{"formula": "bare wurtzite ZnO(10-10)", "case": "surface Zn atom (bonded to 3 O, and to I of the adsorbate; level with the adsorbate-free surface's top heavy atom) beside reacted SiH2I2 (split into H2ISi (on O and Zn) and I (on Zn)), coverage 0.75 per nm²", "xc": "HSE06 ΔSCF on r2SCAN+rVV10 geometries", "remark": "its lab check passed, but had no case like this; other products may be lower", "Zn 2p3/2 binding energy shift relative to the substrate peak [eV]": 0.33}